Calculated properties

| crystal | system | functional | remark | result |
|---|---|---|---|---|
| EtOH adsorbed on α-cristobalite SiO2(101) with 4.9 Si-CH3 per nm² | molecular adsorbate, areal density 0.61 nm⁻² | rev-vdW-DF2//r2SCAN+rVV10 | not checked against measurements | adsorption energy E_ads (negative = exothermic) -0.38 eV |
| am-InGaZnO₄ | O atom (bonded to 2 In and 1 Ga; 2.61 Å from the defect) at interstitial H (charge +1; as a hydroxyl; nearest metals Ga at 2.5 Å, In at 2.6 Å, In at 2.8 Å, Zn at 2.8 Å and Ga at 2.8 Å) | HSE06 on r2SCAN geometries | such values missed their lab check; a learned potential made the glass | nuclear quadrupole coupling constant C_Q of ¹⁷O 5.49 MHz |